Calculated properties

r2SCAN+rVV10 gives a sheet of HfZr3Se8 (P-3m1) (1 layer) an electron affinity (EA) of 5.2 eV.
DFT (PBEsol) predicts that the ordered In0.75Ga0.25As0.5Sb0.5(010) surface (Cm) (11.0 Å film) has an electron affinity (EA) of 4.2 eV.